Calculated properties

Compound & Space group & System & Functional & Meta-GGA (r2SCAN) adsorption energy for *H [eV] \\
\hline
AlTi$_2$Si$_3$ & Amm2 & (001)-oriented surface & DFT-r2SCAN & 0.24 \\